InGa2AlO6 (space group Pna21); r2SCAN+rVV10; density 5.91 g/cm³; energy above competing phases 35 meV/atom; cohesive energy 5.32 eV/atom
MnTi₃O₈ (space group C2/m, no. 12); r2SCAN+U; density 3.62 g/cm³; energy above competing phases 56 meV/atom
NiPt₂AgAu (space group Cmmm, no. 65); r2SCAN+rVV10; density 16.72 g/cm³; energy above competing phases 27 meV/atom; cohesive energy 4.90 eV/atom; states at Fermi level 0.49 per eV per atom
tetragonal molybdenum digermanide; r2SCAN+rVV10; density 8.95 g/cm³; energy above competing phases 38 meV/atom; cohesive energy 4.85 eV/atom; states at Fermi level 0.11 per eV per atom; vs experiment: density = 8.91 g/cm³ (β, MoSi2 type, X-ray)